Simulation summary

amorphous form of InGaZnO$_4$, Zn atom (with a share of the trapped electrons; neighbours O at 1.93, 1.99 and 2.12 Å; nearest metal In at 2.69 Å; 2.92 Å from the defect) at interstitial H (charge -1; as a hydroxyl; nearest metals Ga at 2.5 Å, In at 2.6 Å, Zn at 2.8 Å, Zn at 2.9 Å and In at 3.1 Å); LAK on r²SCAN geometries (remark: such values missed their lab check; a learned potential made the glass; it may ionize in a larger cell; metals trap two of the electrons, and in HSE06 such forms are almost never as stable as charge +1); quadrupole coupling C_Q of ⁶⁷Zn 33.8 MHz; field-gradient asymmetry η 0.58